Calculated properties

With HSE06, we obtain for the monoclinic Cu6Zn5Ge(001) surface in No. 10 (19.1 Å thick film) (remark: doubtful: it includes the strain energy of another functional's geometry) a specific surface energy of 1.01 J/m².